At the transition-state theory on rev-vdW-DF2//r2SCAN+rVV10 level, chlorotrimethylsilane adsorbed on a-Al2O3 slab with 7.2 surface OH per nm² (1.11 nm² supercell) (remark: not checked against measurements; one patch of a glass that a learned potential made; the slab has a lower form) shows a k_B T² d ln k_des/dT for molecular desorption at 250 °C of 0.55 eV, a log10 k_des (k_des in s⁻¹) for desorption of the intact molecule at 150 °C of 9.9, a log10 k_des (k_des in s⁻¹) for desorption of the intact molecule at 250 °C of 11.2, a log10 k_des (k_des in s⁻¹) for desorption of the intact molecule at 350 °C of 12.0 and a log10 k_des (k_des in s⁻¹) for desorption of the intact molecule at 450 °C of 12.6. At the transition-state theory on HSE06-D3(BJ)//r2SCAN+rVV10 level, AlCl3 adsorbed on methylated amorphous SiO2 (a model of SiOCH), with 2.8 Si-CH3 and 1.4 OH per nm² (1.45 nm² cell) (remark: not checked against measurements; one patch of a glass that a learned potential made; the slab may have a lower form) shows a k_B T² d ln k_des/dT for molecular desorption at 250 °C of 1.40 eV, a log10 k_des (k_des in s⁻¹) for desorption of the intact molecule at 150 °C of 0.2, a log10 k_des (k_des in s⁻¹) for desorption of the intact molecule at 250 °C of 3.4, a log10 k_des (k_des in s⁻¹) for desorption of the intact molecule at 350 °C of 5.6 and a log10 k_des (k_des in s⁻¹) for desorption of the intact molecule at 450 °C of 7.1.